Calculated properties

monoclinic TaHf$_2$N$_4$ in C2/m by DFT-r2SCAN -> hyperbolic bandwidth 0.32 eV, C*$_{ab}$ 4, lightness in CIE L*a*b* colour space 60, colour coordinate a* 2, CIE 1976 colour parameter b* -4, minimum principal-axis plasma energy ħω_p,min 2.51 eV
Heusler AlPd$_2$Sc in Fm$\bar{3}$m by r²SCAN, for the best-conducting or the mean polarisation -> lowest plasmon resonance energy (max-conductivity or avg. polarization) 12.77 eV